{"formula": "manganese aluminum titanium oxide MnAl₂TiO₆", "sg": "#146", "xc": "r2SCAN", "remark": "not the ground state; doubtful", "mean electron effective mass [electron masses]": 3.34}
{"formula": "germanium disulfide", "sg": "#122", "case": "+1% biaxial strain in the (100) plane", "xc": "r2SCAN", "mean electron effective mass [electron masses]": 0.90}
{"formula": "C₅FeO₅", "sg": "#15", "case": "at 2 GPa", "xc": "r2SCAN+D3(BJ)", "remark": "doubtful: two programs disagree under rVV10", "mean electron effective mass [electron masses]": 3.51}
{"formula": "Cs₂HI", "sg": "#127", "case": "-0.5% biaxial strain in the (001) plane", "xc": "r2SCAN", "mean electron effective mass [electron masses]": 0.67}
{"formula": "ordered SnS₁.₅Se₀.₅", "sg": "#2", "case": "-3.6% biaxial strain in the (001) plane", "xc": "r2SCAN+D3(BJ)", "remark": "doubtful", "mean electron effective mass [electron masses]": 0.35}
{"formula": "alpha-oxygen", "xc": "mBJ", "remark": "doubtful", "mean electron effective mass [electron masses]": 3.99}
{"formula": "C₁₄H₁₄N₄O₆", "sg": "#2", "case": "at 2 GPa", "xc": "LDA", "mean electron effective mass [electron masses]": 3.45}
{"formula": "La₂MgSiSe₆", "sg": "#148", "xc": "GAM", "mean electron effective mass [electron masses]": 0.46}
{"formula": "lutetium pyrosilicate", "sg": "#12", "case": "+2.25% shear strain between [001] and [010]", "xc": "r2SCAN", "mean electron effective mass [electron masses]": 0.48}
{"formula": "Ga₅P₂As₂Sb", "sg": "#5", "xc": "LDA", "mean electron effective mass [electron masses]": 0.04}
{"formula": "alpha-tungsten hexachloride", "case": "at 4.5 GPa", "xc": "rev-vdW-DF2", "remark": "doubtful", "mean electron effective mass [electron masses]": 0.95}
{"formula": "Pb2NiF6", "sg": "P-3m1", "case": "on the lattice of Ba2NiF6", "xc": "PBEsol", "mean electron effective mass [electron masses]": 1.59}
{"formula": "barium lanthanum tantalum oxide Ba₂LaTaO₆", "sg": "#12", "case": "+1% uniaxial strain along [100]", "xc": "PBEsol", "remark": "doubtful", "mean electron effective mass [electron masses]": 0.73}
{"formula": "strontium tin selenide SrSnSe₂", "sg": "#26", "xc": "GLLB-SC", "mean electron effective mass [electron masses]": 0.18}
{"formula": "Mg₅Hg₃S₇Se", "sg": "#156", "xc": "PBEsol", "mean electron effective mass [electron masses]": 0.14}
{"formula": "AgBaPTe₄", "sg": "#82", "xc": "BLYP", "mean electron effective mass [electron masses]": 1.04}
{"formula": "lanthanum lutetium aluminum oxide LaLuAl₂O₆", "sg": "#155", "xc": "PBEsol", "mean electron effective mass [electron masses]": 1.60}
{"formula": "chalcopyrite copper gallium telluride", "sg": "#122", "case": "+1.5% uniaxial strain along [100]", "xc": "HSE06", "mean electron effective mass [electron masses]": 0.10}
{"formula": "magnesium zirconium nitride MgZrN₂", "sg": "#141", "xc": "HSE06", "mean electron effective mass [electron masses]": 0.27}
{"formula": "8H-silicon carbide", "case": "-1.6% biaxial strain in the (11-20) plane", "observed": "unstrained SiC (α, wurtzite, P63mc): electron mass = 0.6 m_e", "xc": "TASK", "mean electron effective mass [electron masses]": 0.35}
{"formula": "cinnabar-type mercuric oxide", "case": "+2% uniaxial strain along [11-20], other dimensions held", "xc": "LDA", "mean electron effective mass [electron masses]": 1.89}
{"formula": "C₁₆H₁₀ZnN₄O₂", "sg": "#2", "xc": "r2SCAN+D3(BJ)", "remark": "doubtful", "mean electron effective mass [electron masses]": 6.26}
{"formula": "ScO2", "sg": "C2/m", "case": "+2.4% biaxial strain in the (001) plane", "xc": "BLYP", "mean electron effective mass [electron masses]": 1.64}
{"formula": "Ge₂N₂O", "sg": "#44", "case": "+2% biaxial strain in the (100) plane", "xc": "r2SCAN+rVV10", "mean electron effective mass [electron masses]": 0.32}
{"formula": "barium indium oxide BaIn₂O₄", "sg": "#11", "case": "+1.6% biaxial strain in the (100) plane, other dimensions held", "xc": "PBEsol", "mean electron effective mass [electron masses]": 0.32}
{"formula": "GeBi₂Te₄", "sg": "#166", "xc": "rVV10", "mean electron effective mass [electron masses]": 0.12}
{"formula": "carbon dioxide", "sg": "#60", "xc": "vdW-DF3-opt2", "mean electron effective mass [electron masses]": 0.73}
{"formula": "yttrium tantalate", "sg": "#36", "xc": "PBEsol", "remark": "doubtful", "mean electron effective mass [electron masses]": 1.63}
{"formula": "RbSrSb", "sg": "P63/mmc", "xc": "r2SCAN", "mean electron effective mass [electron masses]": 0.40}
{"formula": "Tl₃K₃H₄F₂", "sg": "#5", "case": "on the lattice of Cs3K3H4F2", "xc": "BEEF-vdW", "mean electron effective mass [electron masses]": 0.67}
{"formula": "La2Zr2O7", "sg": "Fd-3m", "case": "+2% biaxial strain in the (001) plane, other dimensions held", "xc": "PBEsol", "mean electron effective mass [electron masses]": 0.96}
{"formula": "Cu2GaAlS2Se2", "sg": "C2", "xc": "r2SCAN", "mean electron effective mass [electron masses]": 0.18}